First-principles data

## theta-Al2O3, (F(O) + Mg(Al)) complex, charge -1, spin 1/2, on the O site with 3 Al at a mean 1.83 Å and the Al site with 6 O at a mean 1.93 Å, about C1 symmetry, nucleus: O with 3 Al at 1.77 to 1.80 Å, 1.77 Å from the atom with the most spin
PBEsol on HSE06 geometries results
remark: this charge is never the stable one
isotropic ¹⁷O hyperfine constant A_iso: -142 MHz
uniaxial hyperfine constant b of the oxygen-17 nucleus (A∥ = a + 2b): -9.62 MHz
¹⁷O C_Q: 2.95 MHz
spin density integrated over the atom's Voronoi cell: 0.076 electrons

## rutile GeO2 (space group P4_2/mnm, #136), (As(Ge) + N(O)) complex, charge +1, spin 1/2, about Cs symmetry, nucleus: Ge with 5 O at 1.85 to 1.94 Å and 1 N at 1.93 Å, 1.93 Å from the atom with the most spin
DD-PBE0 on HSE06 geometries results
⁷³Ge NQCC (eQV_zz/h): 31.4 MHz
spin density integrated over the atom's Voronoi cell: -0.007 electrons

## β-Ga2O3 (space group C2/m, #12), (N(O) + Zn(Ga)) complex, charge 0, on the O site with 3 Ga at 1.84 to 1.94 Å and the Ga site with 4 O at 1.84 to 1.87 Å, atom: Ga with 3 O at 1.84 to 1.87 Å and 1 N at 1.93 Å, 1.9 Å from the defect
r²SCAN ΔSCF results
remark: such values missed their lab check, which had only other elements
Ga 2p core-level shift relative to the same site in the perfect crystal: -0.06 eV
Ga 2p binding energy minus its site-averaged value in the defect-free lattice: -0.01 eV
Ga 2p BE shift due to initial-state effects, relative to the same lattice site in the pristine bulk: 0.09 eV
final-state term of the Ga 2p CLS (referenced to the equivalent site in the defect-free bulk): -0.15 eV

## the product complex of the gas-phase reaction CoCp2 + C6H5OH → Co(OC6H5)Cp + CpH, doublet; second reactant: a molecular model of a phenolic hydroxyl; surface modeled: an oxidised carbon mask, or a resist
ωB97X-D3(BJ) results
entropy with respect to the infinitely separated reactants (298 K, 1 bar): -173.8 J/(mol K)
Hirshfeld charge of the first reactant fragment: 0.27 e
total spin population on the atoms of the first reactant: 0.94

## ZrSiO4 (space group I4_1/amd, #141), (La(Zr) + H(i)) complex, charge -1, spin 1/2, about C1 symmetry, nucleus: Zr with 8 O at 2.15 to 2.36 Å, with the most spin
HSE06 results
remark: this charge is never the stable one
spin density integrated over the atom's Voronoi cell: 0.719 electrons
spin-up minus spin-down s occupation in the atom's PAW sphere: 0.063 electrons
net p-electron spin within the atom's projector augmented-wave sphere: -0.003 electrons
d-orbital spin population in the atom's PAW sphere: 0.568 electrons
f-projected spin magnetization within the atom's PAW sphere: 0.001 electrons

## S substituting for Al at the coincidence interface of IrAl(110) with Ta-terminated WC-type TaN(0001), one solute atom per 1.14 nm², matched at 9:16 surface cells, rotated by 5.9°, TaN strained by -0.4% and -4.2%
r²SCAN results
remark: not checked against measurements; an idealized interface, with no sites tried inside the TaN
segregation energy at the most stable site, relative to a substitutional site in bulk IrAl (negative = favorable segregation): -2.17 eV

## gas-phase protolysis MoH2Cp2 + HN(CH3)2 → MoH(N(CH3)2)Cp2 + H2
ωB97X-D3(BJ) results
reacting Mo-H bond length in reactant 1: 1.67 Å
Mayer bond order (MBO) of the reactive Mo–H bond in the first reactant: 0.84
Hirshfeld atomic charge on molybdenum in reactant 1: 0.35 e
bond distance d(H–N) (reactant 2, reacting bond): 1.01 Å
H–N Mayer bond order in the second reactant (reacting bond): 0.98

## the reaction CH3CH(CH3)OH* → CH3CH(CH2)OH* + H* on Rh(111) precovered with 6.0 Cl per nm², 1.01 nm² cell
rev-vdW-DF2 results
d(C–H) at the transition state for the bond being cleaved: 1.56 Å
transition-state imaginary-mode wavenumber with immobile slab atoms, sign dropped: 679 cm^-1
net adsorbate charge at the transition state from Bader analysis: 0.07 e
zero-point vibrational energy correction to the forward reaction barrier: -0.16 eV